Calculated properties

VCr4Al (P4/mmm) by GGA-PBEsol → DOS within ~0.2 eV of EF 0.829 states/eV per atom, spin polarization near the Fermi level -0.81 %, Hill-averaged shear modulus GH 101.8 GPa, Hill Young's modulus EH 258.3 GPa, c11 345.5 GPa, c12 59.74 GPa
LaNb2Al4 (I4/mmm), neutral La vacancy, 28-atom cell, from the pure elements by r2SCAN+SOC → E_form 2.99 eV
Ga6Al2N5P3 (Cm), neutral Cu interstitial defect, 32 atoms per supercell by GGA-PBEsol → DOS within ~0.4 eV of EF 0.092 states/eV per atom
Cs3F2Cl(10-10) surface (P-3m1), 11.4 Å thin film by r2SCAN+rVV10 → γ_surf 0.44 J/m²
CuCr2Te4 (I41/amd), Ga dopant on a Cu site, sublattice concentration 1/4 by r²SCAN → substitution energy E_sub -0.42 eV
Zr3TiCo4Ge4 (Cm) by PET-OMat-S (machine-learned potential) → Hill-averaged shear modulus GH 61.52 GPa, Hill Young's modulus EH 161.2 GPa, Γ-point frequency of the computational cell's topmost phonon branch 271.3 cm^-1, energy of mixing ΔE_mix (reference states: TiCoGe and ZrCoGe, both in space group P63mc) 5.654 meV/atom, Hill-averaged Poisson ratio 0.310, polycrystalline longitudinal sound velocity 5.436 km s⁻¹
Fe4NiAl5 (P4/mmm), (110) surface, 8.1 Å film by BEEF-vdW → workfunction 4.78 eV
RbKN4(010) surface (C2/m), 6.7 Å thin film by SOGGA (remark: doubtful: it includes the strain energy of another functional's geometry) → γ_surf 0.24 J/m²